First-principles data

| Crystal | Space group | Case | Theory | Remark | Result |
|---|---|---|---|---|---|
| monoclinic NaCrHfTe4 (sodium chromium hafnium telluride) | Cm, #8 | - | PBEsol+DMFT | - | largest screened d-shell local moment in the paramagnetic phase 3.442 μB; maximum instantaneous local moment of a d shell 3.638 μB |
| tetragonal LaNiAs2 (lanthanum nickel arsenide) | P4/nmm, #129 | -1% biaxial strain in the (001) plane | PBEsol+DMFT | - | largest screened d-shell local moment in the paramagnetic phase 0.126 μB; maximum instantaneous local moment of a d shell 1.014 μB; quasiparticle mass enhancement 1.263 |
| tetragonal Ca-Ni-Au-Ga compound Ca2NiAu3Ga4 | P-4m2, #115 | +3.6% biaxial strain in the (100) plane | PBEsol+DMFT | - | largest screened d-shell local moment in the paramagnetic phase 0.108 μB; maximum instantaneous local moment of a d shell 0.968 μB; quasiparticle mass enhancement 1.102 |
| monoclinic Co-Pt-Ni compound CoPtNi4 | C2/m, #12 | - | PBEsol+DMFT | - | largest screened d-shell local moment in the paramagnetic phase 1.375 μB; maximum instantaneous local moment of a d shell 1.794 μB; quasiparticle mass enhancement 2.560 |
| orthorhombic Fe2NiIrGe8 (iron nickel iridium germanide) | Immm, #71 | - | PBEsol+DMFT | - | largest screened d-shell local moment in the paramagnetic phase 0.520 μB; maximum instantaneous local moment of a d shell 1.696 μB; quasiparticle mass enhancement 1.592 |
| LaY2Co2B2O3 | I4/mmm | - | PBEsol+DMFT | - | largest screened d-shell local moment in the paramagnetic phase 0.043 μB; maximum instantaneous local moment of a d shell 1.343 μB; quasiparticle mass enhancement 1.102 |
| cubic Ba2PtNiS6 (barium platinum nickel sulfide) | Fm-3m, #225 | - | PBEsol+DMFT | - | largest screened d-shell local moment in the paramagnetic phase 0.119 μB; maximum instantaneous local moment of a d shell 1.059 μB; quasiparticle mass enhancement 1.043 |
| trigonal C2Hf3NbSi2 | P3m1, #156 | - | PBEsol+DMFT | - | largest screened d-shell local moment in the paramagnetic phase 0.124 μB; maximum instantaneous local moment of a d shell 1.697 μB; quasiparticle mass enhancement 1.034 |
| TiVAs | P-62m | on the lattice of TiCrAs | PBEsol+DMFT | - | largest screened d-shell local moment in the paramagnetic phase 0.640 μB; maximum instantaneous local moment of a d shell 1.978 μB; quasiparticle mass enhancement 1.492 |
| MgNiGaO4 | Imma | - | PBEsol+DMFT | - | largest screened d-shell local moment in the paramagnetic phase 0.957 μB; maximum instantaneous local moment of a d shell 1.368 μB; quasiparticle mass enhancement 3.959 |
| hexagonal FeS (iron sulfide) | P-6m2, #187 | at 3 GPa | PBEsol+DMFT | not the ground state | largest screened d-shell local moment in the paramagnetic phase 1.585 μB; maximum instantaneous local moment of a d shell 2.255 μB; quasiparticle mass enhancement 3.232 |
| Co4Rh5Zn | P4/mmm | +1% uniaxial strain along [100] | PBEsol+DMFT | - | largest screened d-shell local moment in the paramagnetic phase 0.884 μB; maximum instantaneous local moment of a d shell 1.704 μB; quasiparticle mass enhancement 2.015 |
| trigonal Pd-Co-Pt-Sn compound PdCo2PtSn2 | P3m1, #156 | on the lattice of PdCo2PtGe2 | PBEsol+DMFT | - | largest screened d-shell local moment in the paramagnetic phase 0.297 μB; maximum instantaneous local moment of a d shell 1.358 μB; quasiparticle mass enhancement 1.489 |
| MnFe2Al4 | R-3m | at 15 GPa | PBEsol+DMFT | - | largest screened d-shell local moment in the paramagnetic phase 2.768 μB; maximum instantaneous local moment of a d shell 3.061 μB |
| hexagonal AsC2GeMo4 | P-6m2, #187 | on the lattice of Cr4GeC2As | PBEsol+DMFT | - | largest screened d-shell local moment in the paramagnetic phase 0.102 μB; maximum instantaneous local moment of a d shell 1.731 μB; quasiparticle mass enhancement 1.097 |
| tetragonal Ti-Co-Cu-Ag compound Ti2Co4CuAg | P4/mmm, #123 | at 10 GPa | PBEsol+DMFT | - | largest screened d-shell local moment in the paramagnetic phase 0.348 μB; maximum instantaneous local moment of a d shell 1.628 μB; quasiparticle mass enhancement 1.588 |
| tetragonal Hf-Pd compound HfPd8 | I4/mmm, #139 | +2% uniaxial strain along [001] | PBEsol+DMFT | - | largest screened d-shell local moment in the paramagnetic phase 0.042 μB; maximum instantaneous local moment of a d shell 0.700 μB; quasiparticle mass enhancement 1.079 |
| monoclinic V-Au compound V5Au7 | C2/m, #12 | - | PBEsol+DMFT | - | largest screened d-shell local moment in the paramagnetic phase 2.458 μB; maximum instantaneous local moment of a d shell 2.925 μB |
| ScTi2In3 | Cmmm | on the lattice of ScZr2In3 | PBEsol+DMFT | - | largest screened d-shell local moment in the paramagnetic phase 0.829 μB; maximum instantaneous local moment of a d shell 1.798 μB; quasiparticle mass enhancement 1.787 |
| Hf2Co2Ag | P4/mbm | - | PBEsol+DMFT | - | largest screened d-shell local moment in the paramagnetic phase 0.166 μB; maximum instantaneous local moment of a d shell 1.413 μB; quasiparticle mass enhancement 1.206 |
| rhombohedral SrNiBr6 (strontium nickel bromide) | R-3, #148 | - | PBEsol+DMFT | - | largest screened d-shell local moment in the paramagnetic phase 0.009 μB; maximum instantaneous local moment of a d shell 1.111 μB |
| tetragonal Mn-Fe-Co-Pt compound MnFe3Co3Pt | P4mm, #99 | -1% biaxial strain in the (001) plane | PBEsol+DMFT | not the ground state | largest screened d-shell local moment in the paramagnetic phase 3.185 μB; maximum instantaneous local moment of a d shell 3.442 μB |
| trigonal Mn2MoS4Se2 | P3m1, #156 | - | PBEsol+DMFT | - | largest screened d-shell local moment in the paramagnetic phase 1.754 μB; maximum instantaneous local moment of a d shell 2.487 μB |
| K2FeRuO6 | R3m | -1.5% uniaxial strain along [0001] | PBEsol+DMFT | - | largest screened d-shell local moment in the paramagnetic phase 1.666 μB; maximum instantaneous local moment of a d shell 2.280 μB |
| orthorhombic PdCo2PtGe2 (palladium cobalt platinum germanide) | Amm2, #38 | - | PBEsol+DMFT | - | largest screened d-shell local moment in the paramagnetic phase 0.754 μB; maximum instantaneous local moment of a d shell 1.543 μB; quasiparticle mass enhancement 2.434 |
| tetragonal Fe-Pt compound FePt3 | I4/mmm, #139 | - | PBEsol+DMFT | - | largest screened d-shell local moment in the paramagnetic phase 2.754 μB; maximum instantaneous local moment of a d shell 2.935 μB |
| MoH3F3 | R3m | at 12 GPa | PBEsol+DMFT | - | largest screened d-shell local moment in the paramagnetic phase 0.016 μB; maximum instantaneous local moment of a d shell 1.323 μB |
| tetragonal Co-Pd-Fe compound Co2Pd2Fe | I4mm, #107 | - | PBEsol+DMFT | - | largest screened d-shell local moment in the paramagnetic phase 2.516 μB; maximum instantaneous local moment of a d shell 2.771 μB |
| monoclinic Ni2AgS4 (nickel silver sulfide) | P2/m, #10 | -2.4% biaxial strain in the (001) plane | PBEsol+DMFT | - | largest screened d-shell local moment in the paramagnetic phase 0.116 μB; maximum instantaneous local moment of a d shell 1.114 μB; quasiparticle mass enhancement 1.129 |
| tetragonal Ti-Mn-Cu compound Ti4MnCu | P4/mmm, #123 | - | PBEsol+DMFT | - | largest screened d-shell local moment in the paramagnetic phase 0.437 μB; maximum instantaneous local moment of a d shell 1.872 μB; quasiparticle mass enhancement 1.296 |
| orthorhombic Mo-Ni-Ag-Al compound MoNiAg2Al6 | Amm2, #38 | -2% uniaxial strain along [100] | PBEsol+DMFT | - | largest screened d-shell local moment in the paramagnetic phase 0.122 μB; maximum instantaneous local moment of a d shell 1.642 μB; quasiparticle mass enhancement 1.069 |
| trigonal Ba2CaNb3O9 (barium calcium niobium oxide) | P-3m1, #164 | - | PBEsol+DMFT | - | largest screened d-shell local moment in the paramagnetic phase 0.172 μB; maximum instantaneous local moment of a d shell 1.493 μB; quasiparticle mass enhancement 1.220 |